Calculated properties

1. bare m-ZrO₂(001) surface, ordered monolayer of the sulfonic acid C6H6O3S (R-SO3H → RSO3* + H*, R = phenyl, H* on a surface anion), coverage 2.48 molecules nm⁻², 2 per surface cell: rev-vdW-DF2 (remark: includes a rearrangement of the surface) average number of bonds formed with the substrate 2.5 per molecule, mean O_ads–Zr_surf bond length 2.36 Å
2. amorphous In-Ga oxide (In:Ga = 2:1), O atom (bonded to 3 In; 3.43 Å from the defect) at an O vacancy with one H 4.1 Å away (charge -1; as H on metal; the missing O was bonded to 1 In and 2 Ga; the metals nearest to the vacant site are In at 1.6 Å, In at 1.6 Å, In at 2.9 Å, In at 3.2 Å and Ga at 3.5 Å): HSE06 on r2SCAN geometries (remark: such values missed their lab check; a learned potential made the glass; metals trap two of the electrons, and in HSE06 such forms are almost never as stable as charge +1; the sign means little, as η is near 1) C_Q(¹⁷O) -4.51 MHz
3. Ti_i in amorphous HfSiO₄, charge state +3, averaged over the lowest-energy site in each cell: r²SCAN (remark: this method missed its lab check; a learned potential made the glass) d_NN of Ti 1.91 Å
4. the aqueous cleavage of the Si-C bond of SiF3-CH2Si(OH)3 (a cluster model of SiC or SiCO) by water, 3 further explicit waters, in pure water, an alternative to the lowest path found, associative path: LC-ωPBE-D3(BJ)/SMD//B3LYP-D4 (remark: this method missed its lab check) ΔG‡(25 °C, largest rise from reactants or any earlier minimum) 162.2 kJ mol⁻¹
5. pristine iridium (111) substrate, Cl atom (bonded to In) of intact adsorbed InCl3, at a coverage of 0.98/nm²: r2SCAN+rVV10 (remark: at best metastable, as a reacted form is lower) Cl-In bond distance 2.31 Å, perpendicular height above the outermost heavy atom of the adsorbate-free substrate 4.7 Å
6. pristine (111) facet of Pt, ordered monolayer of the amine C8H19N (R-NH2 → RNH2*, R = octyl), coverage 5 molecules nm⁻², 1 per surface cell: rev-vdW-DF2 (remark: this kind of calculation missed its lab check; such tilts were far too large) chain tilt angle from the surface normal 30 degrees
7. non-crystalline In–Ga–Zn oxide with [In]:[Ga]:[Zn] = 3:2:1, Ga atom (neighbours O at 1.80, 1.81, 1.82 and 1.84 Å; nearest metal Zn at 3.01 Å; 3.75 Å from the defect) at an O vacancy (charge +2; the missing O was bonded to 1 In and 2 Ga; nearest metals In at 2.2 Å, Ga at 2.4 Å, Ga at 3.2 Å, In at 3.7 Å and Ga at 3.8 Å): LAK ΔSCF on r2SCAN geometries (remark: not checked against measurements; a learned potential made the glass; without the cell's charged background, about 0.2 eV higher per unit of positive charge) E_B(Ga 2p) − ⟨E_B(Ga 2p, defect-free film)⟩ -0.13 eV
8. Pca2₁ ZrO₂ with 12.5% Y on cation sites, compensated by vacancies on 3.12% of O sites, ε_biax = 0%, (001) film, one Zr₂₈Y₄O₆₂ SQS, monodomain, axes: 1 long, 3 along P (P = 0 in fluorite): DFT-LDA (remark: not checked against measurements; a more distorted form of the stress-free polar phase is lower) piezoelectric constant e33 -0.95 C/m2, piezoelectric constant e31 1.47 C/m2, piezoelectric constant e32 -1.09 C/m2, piezoelectric constant e15 0.17 C/m2, piezoelectric constant e24 0.93 C/m2
9. amorphous Ga-Zn oxide (Ga:Zn = 5:1), H atom (of a hydroxyl; nearest O at 0.968 and 2.68 Å; its O has Ga at 1.89 Å (which has 4 O), Ga at 1.94 Å (4 O)) at interstitial H (charge +1; as a hydroxyl; nearest metals Ga at 2.5 Å, Ga at 2.6 Å, Ga at 3.1 Å, Ga at 3.4 Å and Ga at 3.5 Å): r²SCAN (remark: such values missed their lab check, which had only other elements; a learned potential made the glass) C_Q(²H) 0.292 MHz, asymmetry η_Q of the quadrupole coupling tensor 0.09
10. a-SiO₂ with F coverage of 4.1 nm⁻², O atom (bonded to C and Si; one of 3 alike) of intact adsorbed (3-aminopropyl)triethoxysilane, at a coverage of 0.69/nm²: r2SCAN ΔSCF on r2SCAN+rVV10 geometries (remark: not checked against measurements; one small patch, and a learned potential made the glass; the surface is metastable, as it has a lower form) core-level O 1s binding-energy shift (relative to O bonded to C and Si in gaseous APTES) 0.69 eV, initial-state part of the O 1s shift (relative to O bonded to C and Si in gaseous APTES) 1.27 eV, final-state (screening) part of the O 1s shift (relative to O bonded to C and Si in gaseous APTES) -0.58 eV
11. bare Si(111), with adatoms and rest atoms (2×2), Cl atom (bonded to Si of the surface) of reacted MoO2Cl2 (split into ClMoO2 (on Si) and Cl (on Si)), coverage 0.65 per nm²: r2SCAN ΔSCF on r2SCAN+rVV10 geometries (remark: not checked against measurements; the real surface's full reconstruction is left out; other products may be lower) initial-state term of ΔE_B(Cl 2p3/2) relative to Cl attached to Mo in MoO₂Cl₂ gas -0.87 eV
12. gaseous Zr(NH2)2(NMe2)2, name: diamidobis(dimethylamido)zirconium: G0W0@ωB97X-D3(BJ)//ωB97X-D3(BJ) (remark: not checked against measurements) ionization energy of occupied level 13, counted from the highest, degenerate levels grouped 19.6 eV, ionization energy of occupied level 14, counted from the highest, degenerate levels grouped 22.7 eV, ionization energy of occupied level 15, counted from the highest, degenerate levels grouped 25.0 eV, ionization energy of occupied level 16, counted from the highest, degenerate levels grouped 26.8 eV, ionization energy of occupied level 17, counted from the highest, degenerate levels grouped 35.8 eV